## tungsten hexachloride [P-31m]
HSE results
calculated minimum direct band gap: 2.549 eV

## chalcopyrite CuAlSe2 [I-42d], +1.5% biaxial strain in the (100) plane
HSE results
calculated minimum direct band gap: 2.247 eV
directionally averaged hole effective mass (harmonic mean): 0.491 mₑ
strain energy per atom: 2.348 meV per atom
average in-plane stress (tensile positive): 1.216 GPa
experimental value: unstrained CuAlSe2 (chalcopyrite, I-42d): band gap = 2.67 eV

## NiPd5 [C2/m]
r²SCAN results
maximum local spin moment: 1.127 Bohr magnetons

## Ni7Ge [P-6m2], +1.2% biaxial strain in the (0001) plane
HSE results
magnetization M: 0.6 Bohr magnetons per atom

## C22H14N2 [P21/c], at 3 GPa
r2SCAN+D3(BJ) results
maximum first-shell bond length around carbon: 1.440 Å
volume strain εV: -11.91 %

## BaSrAg2Au2Sn2Se8 [P2], +2% biaxial strain in the (001) plane
LDA results
calculated bandgap energy: 0.2 eV

## ordered In0.5Al0.5P0.5As0.5 [P3m1], uniaxial strain ε = -1.5% along [1-100]
M11 results
calculated minimum direct band gap: 5.687 eV

## Nb2Co3Al [P4/mmm]
HSE results
calculated bandgap energy: 0.0 eV

## La4PdAg3 [Pmm2]
HSE results
formation enthalpy: -0.4 eV atom⁻¹

## gold triiodide [P2_1/c]
PBEsol+D3 results
remark: doubtful: it includes the strain energy of another functional's geometry
formation enthalpy: -0.3 eV atom⁻¹

## MnGeSe4 [P2/m], ↑↓↑↓ spin stacking of (001) planes
LDA results
remark: doubtful: it includes the strain energy of another functional's geometry
energy difference ΔE with respect to the ferromagnetically initialised state: 8.92 meV per Mn atom

## ScTa2Ga4 [I4/mmm]
v2-sregTM results
density of electronic states g(E) within roughly 0.2 eV on either side of the Fermi level: 0.379 states/eV per atom